Simulation summary

At the DFT (LDA) level, chlorine incorporated on the selenium sublattice (Cl_Se) (site 3 of 3) in SSe3Si2 (Cm) (1 of 18 replaced) shows a net spin moment of the cell of 0.968 μB and a largest spin moment on one atom of 0.218 μB.